Simulation summary

compound; case; method; shortest nonbonded distance from adsorbate F to surface Pt [Å]; largest change in S-F bond length on adsorption [Å]
SF6 on clean Pt(111); intact molecule, surface coverage 0.94 nm^-2; r2SCAN+rVV10; 3.21; 0.004